At the PBEsol ΔSCF on r²SCAN+rVV10 geometries level, a B atom (bonded to 3 F, and to O of the surface) of intact adsorbed BF3 on (101) surface of α-cristobalite SiO2 with a single-silanol density of 4.9 nm⁻² (coverage 0.61 per nm²) (remark: not checked against measurements) shows a shift in B 1s core ionisation energy relative to boron attached to 3 F in BF3 gas of -2.22 eV.

At the r2SCAN level, interstitial H (charge 0; as H on metal; nearest metals Zn at 1.7 Å, Zn at 2.7 Å, Zn at 2.8 Å, Ga at 2.9 Å and Zn at 3.0 Å) in amorphous InGaZnO4 (remark: not checked against measurements; a learned potential made the glass; this form is never the stable one in HSE06) shows a root-mean-square width of the entire electron spin resonance spectrum arising from indium, gallium and hydrogen hyperfine interactions of 18.7 mT, an overall ESR hyperfine broadening from In, Ga and H nuclei (standard deviation σ, single dominant nucleus excluded) of 2.9 mT and a spin delocalization (participation ratio, fraction of the ~170-atom cell) of 0.031.

At the optB88-vdW//rev-vdW-DF2 level, EtCpH adsorbed on Ru(10-11) (EtCpH: 1-ethylcyclopentadiene) (remark: the same calculation in rev-vdW-DF2 missed its lab check) shows an adsorption energy (negative values indicate binding) of -2.65 eV and a formation energy relative to CH4(g) and H2(g) of 4.43 eV.

According to r²SCAN ΔSCF on r²SCAN+rVV10 geometries, a C atom (bonded to H, 2 C and Ru; one of 7 alike) of intact adsorbed Ru(EtCp)2 on bare monoclinic HfO2(-111) (coverage 0.76 per nm²) (remark: not checked against measurements) has a core-level C 1s binding-energy shift (relative to C bonded to H, 2 C and Ru in gaseous Ru(EtCp)2, 1.43, 1.43 and 2.18 Å from its heavy neighbours) of 0.14 eV, an initial-state part of the C 1s shift (relative to C bonded to H, 2 C and Ru in gaseous Ru(EtCp)2, 1.43, 1.43 and 2.18 Å from its heavy neighbours) of 0.98 eV and a final-state (screening) part of the C 1s shift (relative to C bonded to H, 2 C and Ru in gaseous Ru(EtCp)2, 1.43, 1.43 and 2.18 Å from its heavy neighbours) of -0.84 eV.

At the rev-vdW-DF2 level, the reaction H2* → 2 H* on Mo(321) (remark: it probably has a faster way to split) shows a hydrogen–hydrogen distance in the transition structure (bond being broken) of 1.11 angstrom, an imaginary frequency of the transition state (magnitude, rigid slab) of 840 cm^-1, a net Bader charge of the adsorbate at the transition state of -0.39 e and a zero-point energy correction to the forward activation energy of -0.08 eV.

According to DD-PBE0 on HSE06 geometries, interstitial Au in diamond cubic Si in Fd-3m (charge 0, spin 1/2, about Td symmetry, nucleus: Si with 4 Si at 2.35 to 2.36 Å, 4.55 Å from the atom with the most spin, mean of 12 alike) (remark: this charge is never the stable one; probably depends on the cell's size; the isotropic part lacks core polarization) has an isotropic hyperfine interaction with the ²⁹Si nucleus of -1.47 MHz and an axial component b of the ²⁹Si hyperfine tensor (A∥ = a + 2b) of -0.84 MHz.